| Formula | Symmetry | Functional | Remark | Directional harmonic mean hole mass ⟨1/mh*⟩⁻¹ [m0] |
|---|---|---|---|---|
| MgZn3Hf4N8 | C2 | DFT (PBEsol) | doubtful | 1.778 |